DFT results

Calculations on the (11-20) surface of ScInSe2 (R-3m) (7.7 Å film) with DFT-LDA (remark: doubtful: it includes the strain energy of another functional's geometry) yield a surface energy of 0.67 J/m².

Calculations on a (100) slab of ScAlGe (P4/nmm, #129) (11.6 Å film) with BEEF-vdW (remark: doubtful: it includes the strain energy of another functional's geometry) yield a surface energy of 1.17 J/m².

With GGA-PBEsol, we obtain for a (010) slab of Cu2HgGeS3Se (Cm, #8) (7.8 Å film) a surface energy of 0.50 J/m².

With HSE06 hybrid DFT, we obtain for a (11-20) slab of Ti6GaC (R-3, #148) (11.6 Å film) (remark: doubtful: it includes the strain energy of another functional's geometry) a surface energy of 2.24 J/m².

Calculations on a (001) slab of Zr2Sn (Pnma, #62) (13.7 Å film) with r2SCAN meta-GGA yield a surface energy of 1.76 J/m².

Calculations on a (010) slab of Cd3HgSeTe3 (Cm, #8) (9.1 Å film) with GGA-PBEsol yield a surface energy of 0.23 J/m².

With r2SCAN meta-GGA, we obtain for the (101) surface of Ti5Co4Al (P4/mmm) (8.5 Å film) (remark: doubtful) a surface energy of 2.50 J/m².

With PET-MAD-S 1.6 (machine-learned potential), we obtain for a (010) slab of ScPtGa (Pnma, #62) (4.3 Å film) a surface energy of 1.63 J/m².

With HISS, we obtain for the (001) surface of Mg4Co (C2/c) (15.6 Å film) (remark: doubtful: it includes the strain energy of another functional's geometry) a surface energy of 0.94 J/m².

Calculations on a (010) slab of Co4PdNi3 (C2/m, #12) (3.8 Å film) with GGA-PBEsol yield a surface energy of 2.59 J/m².

With DFT-LDA, we obtain for a (010) slab of W2MoVO8 (Cmm2, #35) (10.2 Å film) (remark: doubtful: it includes the strain energy of another functional's geometry) a surface energy of 1.93 J/m².

With HSE06 hybrid DFT, we obtain for a (010) slab of Ba2GaSnAs (P21/m, #11) (6.9 Å film) (remark: doubtful: it includes the strain energy of another functional's geometry) a surface energy of 0.67 J/m².